Calculated properties

β-Si3N4(0001) with 6.0 NH2 and 6.0 NH per nm², reaction N-Zr(C5H5)(NMe2)2* + NH3 + NH3 → N-Zr(C5H5)(NH2)(NMe2)* + HNMe2 + NH3 (co-reactant's ligand exchange; following N-H* + ZrCp(NMe2)3 → N-Zr(C5H5)(NMe2)2* + HNMe2; the grafted Zr is bonded to one NH of the surface), 1.50 nm² cell
functional: HSE06-D3(BJ)//r2SCAN+rVV10
remark: not checked against measurements
co-adsorption energy of both molecules before reaction, negative if bound: -0.58 eV
overall reaction energy ΔE (isolated reactants → isolated products): 0.22 eV
energy of the separated products relative to the separated reactants for the best site identified: -0.07 eV
reaction energy ΔEr before product desorption, referenced to the separated reactants: -0.29 eV
combined desorption energy of both gaseous products: 0.51 eV

α-quartz SiO2(0001) with 9.7 geminal silanols per nm², etch step (*O)2SiF2 + HF(g) + NH3(g) → (*O)SiF3 + *OH + NH3(g) (HF breaking the Si-O back bond, with NH3 as the proton's relay), 1.44 nm² cell
functional: HSE06-D3(BJ)//r2SCAN+rVV10
remark: not checked against measurements
co-adsorption energy of both molecules before reaction (negative if bound): -1.49 eV
overall reaction energy, separated reactants to separated products: 0.09 eV
ΔE (separated reactants → separated products, best site): -0.27 eV
ΔE from separated reactants to adsorbed products, prior to desorption: -0.47 eV